DFT results

Calculations on LiZnP in P63mc with r²SCAN yield a ρ of 3.82 g/cm³ and an E$_{coh}$ of 2.76 eV atom⁻¹.

With r²SCAN, we obtain for Sm$_{3}$Pd$_{3}$Bi$_{4}$ in I$\bar{4}$3d a volume of 25.3 Å³/atom.

Calculations on MnNiIr$_{2}$ in P4/mmm with r²SCAN yield a total magnetic moment per atom of 0.00 μB/atom.

With r2SCAN+U, we obtain for LiCoMnF6 in P42nm a volume of 11.2 Å³/atom.